DFT results

The (101) surface of TiRe2 [I4/mmm] was studied in r2SCAN, where its surface energy γ equals 3.61 J/m2.

The (013) surface of ScInS3 [Fddd] was studied in r2SCAN, where its surface energy γ equals 0.41 J/m2.

Within r2SCAN, the (001) surface of CuAl2-type NiTa2 [I4/mcm] (spin-paired calculation) is found to have a surface energy γ of 2.95 J/m2.

The (111) surface of ZrBi12O20 [I23] was studied in r2SCAN, where its surface energy γ equals 0.53 J/m2.